Sc2MoAl2Ga (space group C2/m)
functional: PBEsol+DMFT
largest persistent d-electron local moment in the paramagnet: 0.180 Bohr magnetons
largest equal-time local magnetic moment of any d shell: 1.790 Bohr magnetons
mass enhancement factor: 1.054